First-principles data

formula & method & remark & Ead, free-atom reference (negative for exothermic adsorption) [eV] \\
\hline
isolated Al adatom on Cu(110) under 3% biaxial tensile strain & r2SCAN+rVV10 & this method missed its lab check on metal adatoms; the adatom is metastable, as it's lower once it enters or rearranges the surface & -4.108 \\
a single Y adatom on Ni(111) & r2SCAN+rVV10 & this method missed its lab check on metal adatoms & -5.754 \\
a single Mg adatom on Ir(100) & DFT-PBEsol & the same calculation in r2SCAN+rVV10 missed its lab check on metal adatoms & -3.652 \\
single Sb adatom on clean α-Al2O3(0001) & r2SCAN+rVV10 & not checked against measurements & -1.100 \\
Re monomer on monolayer MoS2 & rev-vdW-DF2 & the same calculation in r2SCAN+rVV10 missed its lab check on metal adatoms; the adatom is metastable, as it's lower once it enters or rearranges the surface & -2.231 \\
a single Cu adatom on two layers of pseudomorphic Ag on Ru(0001) & DFT-PBEsol & the same calculation in r2SCAN+rVV10 missed its lab check on metal adatoms; a lower site may have been missed; the adatom is metastable, as it's lower once it enters or rearranges the surface; the added element's arrangement is assumed & -2.713 \\
single W adatom on Al(111) with In in a quarter of its top layer & r2SCAN+rVV10 & this method missed its lab check on metal adatoms; the adatom is metastable, as it's lower once it enters or rearranges the surface; functionals disagree on its spin; the added element's arrangement is assumed & -4.716 \\
single Co adatom on Cu(1 ML, pseudomorphic)/Pt(111) & r2SCAN+rVV10 & this method missed its lab check on metal adatoms; it's partly embedded in the top layer; the program warned about an electronic state; the added element's arrangement is assumed & -3.410 \\
a single Ir adatom on Au(111) under 1.5% of biaxial compression & RPBE & the same calculation in r2SCAN+rVV10 missed its lab check on metal adatoms; functionals disagree on its spin & -2.990 \\
isolated Pb adatom on W(100) & RPBE & the same calculation in r2SCAN+rVV10 missed its lab check on metal adatoms & -3.888 \\
isolated Sb adatom on Fe(100) & RPBE & not checked against measurements & -3.823 \\
Sn monomer on bare TaC(100) & RPBE & the same calculation in r2SCAN+rVV10 missed its lab check on metal adatoms & -2.804 \\
a single Cr adatom on Ag(100) & DFT-PBEsol & the same calculation in r2SCAN+rVV10 missed its lab check on metal adatoms & -2.305 \\
a single Au adatom on monolayer h-BN & rev-vdW-DF2 & the same calculation in r2SCAN+rVV10 missed its lab check on metal adatoms & -0.380 \\
atomic Au on a single PtSe2 sheet (1T polytype, isolated adatom) & DFT-PBEsol & the same calculation in r2SCAN+rVV10 missed its lab check on metal adatoms & -1.696 \\
Na monomer on bare MgO(100) & r2SCAN+rVV10 & this method missed its lab check on metal adatoms & -0.418 \\
single Co adatom on Mo(110) with Ru in a quarter of its top layer & RPBE & the same calculation in r2SCAN+rVV10 missed its lab check on metal adatoms; functionals disagree on its spin; the added element's arrangement is assumed & -3.915 \\
isolated Ge adatom on Ta(100) & RPBE & not checked against measurements & -5.415 \\
lone W adatom on TiN(111) with a complete NH adlayer where the next N atoms would sit & RPBE & the same calculation in r2SCAN+rVV10 missed its lab check on metal adatoms; the adatom is metastable, as it's lower once it enters or rearranges the surface; it has partly or wholly broken a bond of the surface; an idealized termination & -5.339 \\
a single Ni adatom on Si(100)-(2×1), with one OH and one H on each dimer, and every OH on the same side of the row & rev-vdW-DF2 & the same calculation in r2SCAN+rVV10 missed its lab check on metal adatoms; it lies within the top layers, so is no ordinary adatom; the program warned about an electronic state & -4.233 \\
Rh monomer on monolayer WS2 & rev-vdW-DF2 & the same calculation in r2SCAN+rVV10 missed its lab check on metal adatoms & -2.992 \\
a single Ga adatom on 4H-SiC(0001), with one H on each top Si atom & DFT-PBEsol & the same calculation in r2SCAN+rVV10 missed its lab check on metal adatoms & -0.564 \\
single Cu adatom on the bare anatase TiO2(101) surface & rev-vdW-DF2 & the same calculation in r2SCAN+rVV10 missed its lab check on metal adatoms & -2.120 \\
a single Si adatom on Pd(100) & RPBE & not checked against measurements; the program warned about an electronic state; the slab's magnetism may be an artefact & -6.470 \\